Computed values

compound	space group	theory	theoretical bandgap [eV]
Hg(OH)F	P212121	hybrid DFT (HSE06)	2.8